Calculations on AcOCl (P4/nmm) (at 300 K) with r²SCAN yield a median group speed of heat-carrying modes in the direction of poorest heat conduction of 1.4 km/s and a median lifetime of phonons carrying heat along the worst-conducting direction of 14 ps.
Calculations on MgTiN2 (Pnma) (at 300 K) with r²SCAN yield a κ-weighted median phonon group velocity for transport along the most conductive direction of 5.0 km/s and a median relaxation time of heat-carrying phonons along the highest-κ direction of 14 ps.
Calculations on YMoN3 (Cmcm) (at 600 K) with r²SCAN yield a κ-weighted median phonon group velocity for transport along the most conductive direction of 2.9 km/s and a median relaxation time of heat-carrying phonons along the highest-κ direction of 4.4 ps.
Calculations on tetragonal CsMnP (No. 129) (at 300 K) with r2SCAN+rVV10 yield a median group speed of heat-carrying modes in the direction of poorest heat conduction of 0.87 km/s and a median lifetime of phonons carrying heat along the worst-conducting direction of 20 ps.
With r²SCAN, we obtain for trigonal BaCaMg₂Si₂ (No. 164) (at 300 K) a κ-weighted median phonon group velocity for transport along the most conductive direction of 2.2 km/s and a median relaxation time of heat-carrying phonons along the highest-κ direction of 3.9 ps.
With r²SCAN, we obtain for monoclinic CaNb₂O₆ (No. 12) (at 300 K) a median group speed of heat-carrying modes in the direction of poorest heat conduction of 1.8 km/s and a median lifetime of phonons carrying heat along the worst-conducting direction of 7.4 ps.
With r²SCAN, we obtain for orthorhombic LaGaOS₂ (No. 29) (at 600 K) a median group speed of heat-carrying modes in the direction of poorest heat conduction of 1.8 km/s and a median lifetime of phonons carrying heat along the worst-conducting direction of 22 ps.
With r2SCAN+rVV10, we obtain for triclinic TeO₂ (No. 2) (at 300 K) a κ-weighted median phonon group velocity for transport along the most conductive direction of 1.8 km/s and a median relaxation time of heat-carrying phonons along the highest-κ direction of 9.3 ps.
With r2SCAN+U, we obtain for tetragonal NiAsO₄ (No. 109) (at 600 K) a median group speed of heat-carrying modes in the direction of poorest heat conduction of 2.9 km/s and a median lifetime of phonons carrying heat along the worst-conducting direction of 2.4 ps.
Calculations on tetragonal Nd₂O₂Te (No. 139) (at 300 K) with r²SCAN yield a κ-weighted median phonon group velocity for transport along the most conductive direction of 1.8 km/s and a median relaxation time of heat-carrying phonons along the highest-κ direction of 7.4 ps.
Calculations on rhombohedral MnSeS (No. 160) (at 600 K) with r2SCAN+rVV10 yield a median group speed of heat-carrying modes in the direction of poorest heat conduction of 1.4 km/s and a median lifetime of phonons carrying heat along the worst-conducting direction of 19 ps.
Calculations on AgPtTeO6 (C2/c) (at 600 K) with r²SCAN yield a median group speed of heat-carrying modes in the direction of poorest heat conduction of 1.2 km/s and a median lifetime of phonons carrying heat along the worst-conducting direction of 8.5 ps.
With r2SCAN+rVV10, we obtain for trigonal Ge₃TeSe₂ (No. 156) (at 300 K) a median group speed of heat-carrying modes in the direction of poorest heat conduction of 1.2 km/s and a median lifetime of phonons carrying heat along the worst-conducting direction of 5.3 ps.
With r²SCAN, we obtain for BiScO4 (Cmmm) (at 300 K) a κ-weighted median phonon group velocity for transport along the most conductive direction of 3.0 km/s and a median relaxation time of heat-carrying phonons along the highest-κ direction of 12 ps.
Calculations on Pt5Se4 (P21/c) (at 300 K) with r²SCAN yield a median group speed of heat-carrying modes in the direction of poorest heat conduction of 1.3 km/s and a median lifetime of phonons carrying heat along the worst-conducting direction of 60 ps.
Calculations on hexagonal BiTeCl (No. 186) (at 300 K) with r2SCAN+rVV10 yield a median group speed of heat-carrying modes in the direction of poorest heat conduction of 0.83 km/s and a median lifetime of phonons carrying heat along the worst-conducting direction of 34 ps.
Calculations on hexagonal ZnWN₂ (No. 186) (at 300 K) with r²SCAN yield a median group speed of heat-carrying modes in the direction of poorest heat conduction of 3.3 km/s and a median lifetime of phonons carrying heat along the worst-conducting direction of 26 ps.
Calculations on CsCeCuS3 (Cmcm) (at 300 K) with r2SCAN+rVV10 yield a κ-weighted median phonon group velocity for transport along the most conductive direction of 1.3 km/s and a median relaxation time of heat-carrying phonons along the highest-κ direction of 11 ps.
Calculations on hexagonal MoBr₃ (No. 193) (at 300 K) with r2SCAN+U+rVV10 yield a median group speed of heat-carrying modes in the direction of poorest heat conduction of 0.89 km/s and a median lifetime of phonons carrying heat along the worst-conducting direction of 11 ps.
Calculations on orthorhombic Ca₂InAlSe₅ (No. 36) (at 300 K) with r2SCAN+rVV10 yield a κ-weighted median phonon group velocity for transport along the most conductive direction of 1.3 km/s and a median relaxation time of heat-carrying phonons along the highest-κ direction of 2.3 ps.
Calculations on orthorhombic BaAu₂GeS₄ (No. 20) (at 600 K) with r²SCAN yield a κ-weighted median phonon group velocity for transport along the most conductive direction of 1.1 km/s and a median relaxation time of heat-carrying phonons along the highest-κ direction of 4.2 ps.
Calculations on wolframite-type MnMoO₄ (at 600 K) with r2SCAN+U yield a median group speed of heat-carrying modes in the direction of poorest heat conduction of 1.8 km/s and a median lifetime of phonons carrying heat along the worst-conducting direction of 1.9 ps.
Calculations on NdBr3 (Cmcm) (at 600 K) with r2SCAN+rVV10 yield a κ-weighted median phonon group velocity for transport along the most conductive direction of 1.6 km/s and a median relaxation time of heat-carrying phonons along the highest-κ direction of 3.8 ps.
With r2SCAN+rVV10, we obtain for trigonal Se (No. 152) (at 600 K) a median group speed of heat-carrying modes in the direction of poorest heat conduction of 0.97 km/s and a median lifetime of phonons carrying heat along the worst-conducting direction of 2.9 ps.